Calculated properties

Crystal & Case & Method & Remark & Activation energy to reach the tetragonal phase [meV per formula unit] \\
\hline
Pca2₁ ZrO2 with 12.5% Tm on cation sites, compensated by vacancies on 3.12% of O sites & stress-free, one Zr28Tm4O62 SQS, homogeneous ferroelectric reversal along the tetragonal-mediated path & HSE06 on r2SCAN+rVV10 geometries & not checked against measurements; the reversed state isn't stable & 8.1 \\
Pca2₁ ZrO2 with 6.25% Sr on cation sites, compensated by vacancies on 3.12% of O sites & (001)-oriented film at -2% epitaxial strain, biaxial, one Zr30Sr2O62 special quasirandom structure, uniform switching through the t-phase & r2SCAN+rVV10 & not checked against measurements; the tetragonal structure is distorted; the reversed state isn't stable & 27.1 \\